Computed values

[LC-ωPBE-D3(BJ)/SMD//B3LYP-D4 with no outer waters] aqueous conversion of [Ga(C3H4N2)(OH)(H2O)4]²⁺ (octahedral, singlet, ligand bound by 1 ring N, protonated at ring N) to [Ga(C3H4N2)(OH)(H2O)3]²⁺ (trigonal bipyramidal, singlet, ligand bound by 1 ring N, protonated at ring N), balanced by liquid water; ligand, in any protonation state: pyrazole (remark: not checked against measurements): ΔG° at 25 °C = 15.2 kJ/mol
[r²SCAN+rVV10] slab model of the orthorhombic Pca21 HfO2 (101) surface (free-standing, 8 cation layers), polar axis [001], 3 added O (peroxo) per side per 36 Å² cell (remark: not checked against measurements; includes the effect of the field from its faces' net charge; it may have no barrier to the lower form; only metastable): surface excess energy per unit area relative to the parent crystal and gaseous O2 at 0 K, averaged over both sides = 2.663 J/m^2, E − E_ref (ref.: bulk monoclinic P21/c with isolated O2 at 0 K) = 801.0 meV per cation, energy change on O2 uptake by the bare film to form peroxide, per oxygen atom added (negative if favored) = 0.222 eV, E − E_min (E_min: lowest energy found for this film) = 10 meV per cation
[one-shot HSE06 on r²SCAN+rVV10 orbitals and geometries] slab model of the orthorhombic Pca21 ZrO2 (001) surface (free-standing, 4 cation layers), polar axis: c, cell area: 27 Å², H2O uptake: 2 per face per cell, face labels: as-cut polarization (remark: the same calculation in r2SCAN+rVV10 missed its lab check; the film left that phase as it relaxed, and what it became depends on the search; rough, as the bare film leaves this phase): binding energy per adsorbed H2O relative to the pristine film (negative for favorable binding) = -1.199 eV
[DFT (r2SCAN)] alpha-Al2O3 in R-3c, C on Al's site next to Y on Al's site, charge +1, C1 symmetry, local vibrational mode: the highest of 3 (remark: its lab check passed, but had no case like this): change in harmonic wavenumber when the defect's carbon-12 atom is replaced by carbon-13 = -41.7 cm-1
[HSE06-D3(BJ) on r²SCAN+rVV10 geometries] one H2 molecule on free-standing pristine monolayer InSe, at the transition state for passing through: calculated occupied–unoccupied gap at the Brillouin-zone centre (64-atom periodic sheet) = 2.41 eV
[DFT (r2SCAN)] amorphous InGaZnO4, Zn atom (bonded to 5 O; 3.64 Å from the defect) at interstitial H (charge -1; as a hydroxyl; nearest metals Zn at 2.4 Å, Zn at 2.5 Å, Ga at 2.5 Å, Ga at 2.5 Å and In at 2.8 Å) (remark: not checked against measurements; a learned potential made the glass; metals trap two of the electrons, and in HSE06 such forms are almost never as stable as charge +1; without the cell's charged background, about 0.2 eV higher per unit of positive charge; with the core hole its sign may differ): ΔEB(Zn 1s, initial state) with respect to the pristine-film Zn average = 0.02 eV, Zn 1s binding energy shift without final-state effects, relative to the same atom in the absence of the defect = 0.17 eV
[RPBE on PBEsol geometries] cubic Rh (elemental rhodium) in Fm-3m, substitutional Pd on the Rh site at the 1/2⟨110⟩ 60° dislocation, b = 1/2⟨110⟩, ξ ∥ ⟨110⟩, (111) glide plane, defect repeated periodically every 8.0 Å along the line (remark: the same calculation in r2SCAN missed its lab check in other metals): defect–dislocation interaction energy, with attraction counted as positive = 0.22 eV
[transition-state theory on rev-vdW-DF2//r²SCAN+rVV10] SiOCH, modeled as methylated amorphous SiO2 with 2.8 Si-CH3 and 1.4 OH per nm², tricarbonyl(trimethylenemethane)ruthenium adsorbed, 1.45 nm² surface unit cell, gas-phase pressure of 10 Pa (remark: not checked against measurements; one patch of a glass that a learned potential made; the slab may have a lower form): log10 of the equilibrium fractional coverage of the molecular (non-dissociated) precursor state at 250 °C, ignoring its reactions = -9.1